{"formula": "rubidium orthophosphate", "sg": "Pnma", "xc": "DFT-r2SCAN", "splitting of the top two valence bands [eV]": 0.00}
{"formula": "Ta2CoAu", "sg": "P4mm", "xc": "DFT-r2SCAN", "electronic density of states N(EF) with SO coupling [per eV per atom]": 0.41}